{"compound": "R-type 2L-MoS₂ in a sliding-induced stacking transition from AbA BcB to AbA CaC", "system": "at +1% biaxial strain, sites lettered from the bottom, anions in capitals", "method": "optB86b-vdW", "remark": "not checked against measurements; sensitive to the choice of valence shells", "energy per unit length of a shear soliton (FK model) [eV/nm]": 0.923, "tensile domain-wall energy per unit length in the FK model [eV/nm]": 1.495, "tensile soliton width (Frenkel-Kontorova model) [nm]": 6.13}
{"compound": "α-In₂Se₃/α-In₂Se₃ bilayer (top layer fourfold side down, bottom layer fourfold side up) undergoing interlayer translation from AcBbA BcCaB to AcBbA CaAbC", "system": "at -2% biaxial strain, sites lettered from the bottom, anions in capitals", "method": "LDA", "remark": "not checked against measurements; a layer's own planes slip at some shifts, so it may keep its form only by symmetry", "energy per unit length of a shear soliton (FK model) [eV/nm]": 0.664, "tensile domain-wall energy per unit length in the FK model [eV/nm]": 1.232, "tensile soliton width (Frenkel-Kontorova model) [nm]": 6.79}
{"compound": "R-type 2L-WSe₂ in a sliding-induced stacking transition from AbA BcB to AbA CaC", "system": "under a vertical pressure of 1 GPa, sites lettered from the bottom, anions in capitals", "method": "r2SCAN+rVV10", "remark": "not checked against measurements", "energy per unit length of a shear soliton (FK model) [eV/nm]": 1.074, "tensile domain-wall energy per unit length in the FK model [eV/nm]": 1.693, "tensile soliton width (Frenkel-Kontorova model) [nm]": 5.90}
{"compound": "2L-PtS₂ (antiparallel, AbC AcB → AbC BaC sliding)", "system": "under a vertical pressure of 1 GPa, sites lettered from the bottom, anions in capitals", "method": "r2SCAN+rVV10", "remark": "not checked against measurements", "energy per unit length of a shear soliton (FK model) [eV/nm]": 1.079, "tensile domain-wall energy per unit length in the FK model [eV/nm]": 1.794, "tensile soliton width (Frenkel-Kontorova model) [nm]": 4.63}
{"compound": "R-type 2L-MoSe₂ in a sliding-induced stacking transition from AbA BcB to AbA CaC", "system": "sites lettered from the bottom, anions in capitals", "method": "rev-vdW-DF2", "remark": "not checked against measurements; sensitive to the choice of valence shells", "energy per unit length of a shear soliton (FK model) [eV/nm]": 0.920, "tensile domain-wall energy per unit length in the FK model [eV/nm]": 1.471, "tensile soliton width (Frenkel-Kontorova model) [nm]": 5.93}
{"compound": "2L-HfS₂ (antiparallel, AbC AcB → AbC BaC sliding)", "system": "at +4% biaxial strain, sites lettered from the bottom, anions in capitals", "method": "optB86b-vdW", "remark": "not checked against measurements; sensitive to the choice of valence shells", "energy per unit length of a shear soliton (FK model) [eV/nm]": 0.645, "tensile domain-wall energy per unit length in the FK model [eV/nm]": 0.961, "tensile soliton width (Frenkel-Kontorova model) [nm]": 6.76}
{"compound": "R-stacked bilayer BN switching from Ab Bc to Ab Ca stacking by interlayer sliding", "system": "under a vertical pressure of 0.5 GPa, sites lettered from the bottom, anions in capitals", "method": "rev-vdW-DF2", "remark": "not checked against measurements; sensitive to the choice of valence shells", "energy per unit length of a shear soliton (FK model) [eV/nm]": 0.755, "tensile domain-wall energy per unit length in the FK model [eV/nm]": 1.210, "tensile soliton width (Frenkel-Kontorova model) [nm]": 10.35}
{"compound": "an antiparallel bilayer of ZrSe2 sliding from AbC AcB to AbC BaC stacking", "system": "at -2% biaxial strain, sites lettered from the bottom, anions in capitals", "method": "LDA", "remark": "not checked against measurements; rough, as the gap is nearly or fully closed", "energy per unit length of a shear soliton (FK model) [eV/nm]": 0.549, "tensile domain-wall energy per unit length in the FK model [eV/nm]": 0.866, "tensile soliton width (Frenkel-Kontorova model) [nm]": 6.52}